Computed values

## YBiO3 (space group P-3m1), 2 + 2 superlattice
DFT-HSE06 results
Hill shear modulus: 36.04 GPa
E_Hill: 99.67 GPa
elastic constant C11: 219.8 GPa
elastic constant C12: 141.0 GPa
elastic constant C13: 102.0 GPa
elastic constant C33: 171.9 GPa

## BeCu₂SiSe₂S₂ (space group Pm), 2 + 2 superlattice
PET-MAD-S 1.6 (machine-learned potential) results
Hill shear modulus: 36.48 GPa
E_Hill: 94.22 GPa
polycrystalline Poisson's ratio ν (Hill average): 0.291
aggregate compressional wave velocity VP: 5.296 km s⁻¹
vt (polycrystal): 2.874 km s⁻¹
θD from elastic constants: 363.2 K

## Hf₂Zr₂CuZnGa₂ (space group R3m), 4 + 4 superlattice
SevenNet-0 (machine-learned potential) results
Hill shear modulus: 9.59 GPa
E_Hill: 28.00 GPa
polycrystalline Poisson's ratio ν (Hill average): 0.460
aggregate compressional wave velocity VP: 3.723 km s⁻¹
vt (polycrystal): 1.019 km s⁻¹
θD from elastic constants: 131.7 K

## TiCu₅ (space group Cmmm)
EAM (force field) results
remark: doubtful: it relaxed to a cell whose proportions differ from the given one's by over 8%
Hill shear modulus: 24.47 GPa
E_Hill: 65.00 GPa
highest Γ-point phonon frequency of the simulation cell: 280.4 cm-1
polycrystalline Poisson's ratio ν (Hill average): 0.328
aggregate compressional wave velocity VP: 3.515 km s⁻¹
vt (polycrystal): 1.778 km s⁻¹

## Cs₃RbSn₄Bi₂Sb₂ (space group Pm), 2 + 2 superlattice
MACE-MPA-0 (machine-learned potential) results
Hill shear modulus: 8.89 GPa
E_Hill: 22.74 GPa
polycrystalline Poisson's ratio ν (Hill average): 0.279
aggregate compressional wave velocity VP: 2.330 km s⁻¹
vt (polycrystal): 1.290 km s⁻¹
θD from elastic constants: 123.1 K

## Cr₂Mn₃In (space group P4/mmm)
MACE-MPA-0 (machine-learned potential) results
Hill shear modulus: 74.93 GPa
E_Hill: 182.5 GPa
elastic constant C11: 196.7 GPa
elastic constant C12: 40.93 GPa
elastic constant C13: 81.15 GPa
elastic constant C33: 169.5 GPa

## silver gallium diselenide (AgGaSe₂) (space group P4̄m2)
DFT-r2SCAN results
Hill shear modulus: 18.13 GPa
E_Hill: 49.26 GPa
elastic constant C11: 92.40 GPa
elastic constant C12: 27.80 GPa
elastic constant C13: 49.36 GPa
elastic constant C33: 85.65 GPa

## Al₂SeSBr₂ (space group Pm)
PET-OMAD-S+D3(BJ) (machine-learned potential) results
Hill shear modulus: 14.55 GPa
E_Hill: 37.56 GPa
highest Γ-point phonon frequency of the simulation cell: 489.7 cm-1
polycrystalline Poisson's ratio ν (Hill average): 0.291